Formula  Space group  Case  Method  Remark  Result
Nb2RhAu2  Immm  (001) surface, 14.3 Å film  SevenNet-l3i5 (machine-learned potential)  -  surface energy σ 1.02 J/m^2
pseudo-hollandite TlCr5Se8  -  neutral point defect Se_Cr (site 1 of 3), 28-atom host supercell, chemical potentials taken from the elemental phases  MACE-MPA-0 (machine-learned potential)  -  defect formation enthalpy ΔH_f 2.43 eV
AgCuF6 (10-10)  R-3  t_film = 4.5 Å  r2SCAN+rVV10  -  conduction band minimum below the vacuum level 8.33 eV
WRh2Co  Ama2  (100) surface, 8.5 Å film  r²SCAN  -  net magnetization 0.30 μB per atom
CaFePN (100)  P4/nmm  t_film = 3.6 Å  vdW-DF-cx  doubtful: it includes the strain energy of another functional's geometry  surface energy σ 2.04 J/m^2
BiGaSnTe  R3m  free-standing 2D crystal, 1 layer thick  PET-OMAD-S (machine-learned potential)  doubtful: it includes the strain energy of another functional's geometry  E_form -0.05 eV per atom
Pt3Au2  P-3m1  point defect Cd_Au, substituted fraction x = 1/14  r2SCAN+SOC  -  average DOS within approximately ±0.4 eV of the Fermi level 0.795 states/eV per atom
NaCdAs (010)  Pnma  t_film = 8.9 Å  PBEsol+D3(BJ)  -  conduction band minimum below the vacuum level 3.76 eV
Pd3PtCu4  Im-3m  -  r²SCAN  doubtful: the average over energy may be far from the value at the Fermi level itself, and can even change the other way  average DOS within approximately ±0.4 eV of the Fermi level 1.088 states/eV per atom
Sr2Au4Ga3Al  P-4m2  neutral point defect V_Ga (5-fold site), supercell size: 30 atoms  r²SCAN  -  average DOS within approximately ±0.4 eV of the Fermi level 0.425 states/eV per atom
ScZrGa4  Imm2  -  r²SCAN  -  cell length a 4.017 Å; b-axis length 6.615 Å; unit-cell parameter c 7.915 Å
YScTa2O8  P2  -  r²SCAN  -  mean atomic volume 12.2 A^3/atom
Li2Ba2PSb (11-20)  P-6m2  t_film = 4.7 Å  HSE  -  conduction band minimum below the vacuum level 1.72 eV
FrCuCl3  C2/c  neutral point defect V_Cl (5-fold site), supercell size: 30 atoms  r²SCAN  -  average outward displacement of the defect's nearest neighbors 0.309 Å; largest atomic shift in the host crystal 0.446 Å
MgCN2  Pnma  S substituting for N (site 2 of 2), 1 in 16  GGA-PBEsol  -  substitution energy 3.26 eV
Pt5Pd  P4/mmm  (110) surface, 3.9 Å film  GAM  doubtful  average DOS within approximately ±0.2 eV of the Fermi level 1.791 states/eV per atom